First-principles data

| crystal | space group | case | functional | remark | ionization potential (IP) [eV] |
|---|---|---|---|---|---|
| LiMgCl2Br | P21/m | (001) surface, 9.0 Å film | r2SCAN | - | 8.1 |
| CdSnHg2Se4 | Pmn21 | (010) surface, 15.0 Å film | N12 | - | 4.4 |
| Ba₂ZnSn(010) slab | P2₁/m | thickness t = 7.2 Å | PBEsol | - | 1.9 |
| ordered PtSe₁.₅Te₀.₅ | P2/m | atomically thin sheet, layer number N = 1 | optB88-vdW | - | 5.3 |
| CsBi₂F₇ | - | film, in (100) orientation,, around 7 Å in thickness, indices relative to the ordered structure's axes, outermost F exchanged for Cl | HSEsol | - | 8.1 |
| RbLi₂BiCl₆(112̄0) slab | R3̄ | thickness t = 6.6 Å | PBEsol | doubtful: the cells may differ in a second way, such as a distortion that only some of them made, so their differences needn't come from the stated change | 7.1 |
| CaV3O8 | C2/m | (110) surface, 14.0 Å film | HSE06 | - | 6.6 |
| HgZn₂S₃(112̄0) slab | P3m1 | thickness t = 9.7 Å | HISS | - | 6.8 |
| barium zincate (BaZnO₂) | Pnma | (100) surface plane, thickness t = 14.9 Å | LDA | - | 3.4 |
| cobalt phosphosulfide (CoPS) | P2₁/c | (010) surface plane, thickness t = 13.4 Å | vdW-DF3-opt1 | - | 5.1 |
| Ba₂OsH₆(111) slab | Fm3̄m | thickness t = 13.8 Å | r2SCAN | - | 2.6 |
| GaAlNSb(010) slab | Cc | thickness t = 7.5 Å | HSE06 | - | 4.7 |
| Ca₂VO₄ | - | film, in (010) orientation,, around 14 Å in thickness, indices relative to the ordered structure's axes, outermost Ca exchanged for Mg | PBEsol | - | 3.8 |
| scandium iodide (ScI₃) | R3̄ | atomically thin sheet, 3-layer stack | vdW-DF2 | - | 6.5 |
| CsHO(100) slab | Pnma | thickness t = 11.0 Å | r2SCAN | - | 3.8 |
| MgAg₂SiSSe₃(010) slab | Cm | thickness t = 16.2 Å | HSE06 | - | 6.3 |
| Cu₂CrSe₄ | I4̄2m | atomically thin sheet, 2-layer stack | HISS | - | 5.7 |
| ScSbSe₂Te | - | substitutional sulfur on the tellurium site (next to 3 Sb) in a sheet, 1 out of 6 | AM05 | doubtful | 4.8 |
| lead sesquioxide (Pb₂O₃) | R3̄ | (112̄0) surface plane, thickness t = 5.8 Å | HSE06 | - | 6.2 |
| Sr2CaI6 | C2/m | sheet, 2 layers | rVV10 | - | 6.7 |
| beta-sodium azide(101̄0) slab | - | thickness t = 6.3 Å | rev-vdW-DF2 | - | 5.3 |
| NaPSe3 | P-1 | (100) surface, 17.6 Å film | HSE06 | - | 6.2 |
| CdZn3Se2Te2 | Cm | (010) surface, 10.5 Å film | r2SCAN | - | 5.7 |
| Zn3Se2Te | I-4m2 | (100) surface, 6.1 Å film | N12 | - | 5.1 |